Calculated properties

Pb3CrO4F (I4/mcm) was studied in r²SCAN, where its highest spin moment of any atom equals 2.730 μ_B. Ga1 Hg1 Se1 Te1 (C2, no. 5) was studied in AM05, where its conduction-band effective mass equals 0.53 m_0. Al1 Ga2 Sb3 (P3m1, no. 156) was studied in GW (G0W0 from PBE), where its calculated band-gap energy equals 0.9 eV. Within LDA, Ag1 Al1 La2 (P4/mmm, no. 123) (at 6 GPa) is found to have an average band velocity magnitude at EF of 3.492 10⁵ m/s. Within GGA-PBEsol, Li2CdZnF6 (R3) (-0.5% biaxial strain in the (11-20) plane) is found to have a conduction-band effective mass of 0.53 m_0. Within GGA-PBEsol, LiAg2Ge (Fm-3m) (on the lattice of LiPd2Ge) is found to have a mean density of states in a window of roughly ±0.2 eV centred on EF of 0.214 states/eV per atom, an average band velocity magnitude at EF of 11.86 10⁵ m/s, a Hill shear modulus of 47.50 GPa, an E_Hill of 130.3 GPa, an elastic stiffness coefficient c11 of 191.9 GPa and an elastic stiffness coefficient c12 of 158.3 GPa. Within GGA-PBE, Ge5 Si3 (P-43m, no. 215) is found to have a lowest zone-centre optic mode frequency (negative when imaginary) of 88.61 cm-1. Within LDA, Ga2NP (P-3m1) is found to have a mean density of states in a window of roughly ±0.2 eV centred on EF of 0.315 states/eV per atom and an average band velocity magnitude at EF of 9.473 10⁵ m/s. Cl4 Pb1 Sn1 (R-3m, no. 166) was studied in MACE-MPA-0 (machine-learned potential), where its Hill shear modulus equals 10.30 GPa, its E_Hill equals 28.40 GPa, its elastic stiffness coefficient c11 equals 51.71 GPa, its elastic stiffness coefficient c12 equals 29.48 GPa, its elastic stiffness coefficient c13 equals 35.07 GPa and its elastic stiffness coefficient c33 equals 46.58 GPa. Au1 Cu1 Hf4 (C2/m, no. 12) (-2% (001) biaxial strain) was studied in GGA-PBE, where its a equals 11.64 Å, its b equals 3.155 Å, its unit cell dimension c equals 6.558 Å, its D_calc equals 13.96 g cm⁻³, its mean nearest-neighbour distance equals 2.869 Å and its minimum distance from Cu to its nearest neighbors equals 2.839 Å. Within GGA-PBEsol, Co2 V1 (P-3m1, no. 164) is found to have an a of 2.504 Å, a unit cell dimension c of 6.105 Å, a D_calc of 8.458 g cm⁻³ and a mean nearest-neighbour distance of 2.472 Å. A freestanding sheet of Sc2 Se1 Te2 was studied in r²SCAN, where its calculated band-gap energy equals 0.7 eV. Within r²SCAN, Ni3Cu3InSn (Pmm2) is found to have a total magnetic moment per atom of 0.1 μ_B/atom. Hg5 Se4 Te1 (I-4m2, no. 119) (uniaxial strain ∥ [001]: -1%) was studied in r²SCAN, where its atomic volume equals 31 Å³/atom. WVO4 (I-4m2) (on the lattice of TiVO4) was studied in GGA-PBE, where its mean density of states in a window of roughly ±0.2 eV centred on EF equals 0.529 states/eV per atom, its electron spin polarization in an energy window around EF equals 70.03 % and its highest spin moment of any atom equals 1.933 μ_B. Sn2Ge5Si (R3m) (-1% biaxial strain in the (0001) plane) was studied in GGA-PBEsol, where its a equals 4.075 Å, its unit cell dimension c equals 41.44 Å, its D_calc equals 5.254 g cm⁻³, its mean nearest-neighbour distance equals 2.503 Å, its minimum distance from Sn to its nearest neighbors equals 2.578 Å and its longest Sn bond length in the first coordination shell equals 2.714 Å. Within GFN1-xTB (tight binding), Al1 Ga3 O6 (Cm, no. 8) (+2% equibiaxial strain in (010), other strain components zero) is found to have a strain energy Es of 7.571 meV per atom and an average in-plane stress (σxx + σyy)/2 (tensile > 0) of 5.214 GPa. As4 La1 Mn4 Rb1 (C2/m, no. 12) (shear strain of +6.75% between the [010] and [001] directions) was studied in GGA-PBE (remark: doubtful), where its mean density of states in a window of roughly ±0.2 eV centred on EF equals 0.233 states/eV per atom. Sn2Si (Imma) (+1% uniaxial strain along [010], other dimensions held) was studied in r²SCAN, where its mean nearest-neighbour distance equals 2.643 Å, its minimum distance from Sn to its nearest neighbors equals 2.647 Å and its longest Sn bond length in the first coordination shell equals 2.792 Å. Within GGA-PBEsol, Ag2 La1 Na1 Zn2 (Cm, no. 8) (uniaxial strain ∥ [010]: -1.6%) is found to have a mean density of states in a window of roughly ±0.2 eV centred on EF of 0.640 states/eV per atom, a strain energy Es of 1.241 meV per atom and a uniaxial stress (tension positive) of -0.954 GPa. Within GGA-PBE, O6 Pb1 Sr1 Zr2 (P4mm, no. 99) is found to have a ΔHf of -2.9 eV atom⁻¹. Ga2TaNbN4 (P-6m2) was studied in GGA-PBE, where its atomic volume equals 10 Å³/atom. Within rev-vdW-DF2, Ta1 Te4 W1 (P-6m2, no. 187) (-3% (0001) biaxial strain) is found to have an a of 3.496 Å, a unit cell dimension c of 14.18 Å, a D_calc of 9.681 g cm⁻³, a mean nearest-neighbour distance of 2.754 Å, a minimum distance from W to its nearest neighbors of 2.731 Å and a longest W bond length in the first coordination shell of 2.731 Å. InLiO (P4/mmm) (at 2.5 GPa) was studied in LDA, where its mean density of states in a window of roughly ±0.2 eV centred on EF equals 0.140 states/eV per atom.